At the r2SCAN level, the neutral H interstitial in CrAsSe (P2_13, cubic) (24-atom host supercell) (remark: doubtful: the result may have an error that comes from the set-up or the analysis) shows a maximum local spin moment of 3.073 Bohr magnetons.